Simulation summary

Within DFT (PBEsol), the (010) face of NbTa [Cmmm] (7.0 Å thick layer) is found to have a mean nearest-neighbour (NN) spacing of 2.785 Å, a film thickness measured between the outermost atomic centers of 4.515 Å and a minimum nearest-neighbour distance of 2.783 Å.
Within DFT-LDA, the (10-10) face of sudburyite (palladium monoantimonide) (14.1 Å thick layer) is found to have a mean nearest-neighbour (NN) spacing of 2.681 Å, a film thickness measured between the outermost atomic centers of 12.58 Å and a minimum nearest-neighbour distance of 2.656 Å.
Within DFT (PBEsol), the (100) face of Pb5S2Se2Te [I4mm] (8.6 Å thick layer) is found to have a mean nearest-neighbour (NN) spacing of 2.818 Å, a film thickness measured between the outermost atomic centers of 8.101 Å and a minimum nearest-neighbour distance of 2.743 Å.
Within DFT (PBE), the (110) face of BiLiMg [F-43m] (11.6 Å thick layer) (remark: doubtful: the cells may differ in a second way, such as a distortion that only some of them made, so their differences needn't come from the stated change) is found to have a mean nearest-neighbour (NN) spacing of 2.860 Å, a film thickness measured between the outermost atomic centers of 10.37 Å and a minimum nearest-neighbour distance of 2.702 Å.
Within r2SCAN meta-GGA, the (001) face of baddeleyite-type titanium(IV) oxide [P2_1/c] (10.0 Å thick layer) is found to have a mean nearest-neighbour (NN) spacing of 1.842 Å, a film thickness measured between the outermost atomic centers of 9.424 Å and a minimum nearest-neighbour distance of 1.787 Å.
The (11-20) face of RuMo [P-6m2] (5.5 Å thick layer) was studied in DFT (PBE), where its mean nearest-neighbour (NN) spacing equals 2.592 Å, its film thickness measured between the outermost atomic centers equals 3.792 Å and its minimum nearest-neighbour distance equals 2.585 Å.
Within DFT (PBEsol), the (101) face of Al4CuRu [P4/mmm] (6.7 Å thick layer) is found to have a mean nearest-neighbour (NN) spacing of 2.440 Å, a film thickness measured between the outermost atomic centers of 4.590 Å and a minimum nearest-neighbour distance of 2.414 Å.
Within DFT (PBE), the (11-20) face of AlGaNP [R3m] (7.1 Å thick layer) is found to have a mean nearest-neighbour (NN) spacing of 1.990 Å, a film thickness measured between the outermost atomic centers of 6.348 Å and a minimum nearest-neighbour distance of 1.819 Å.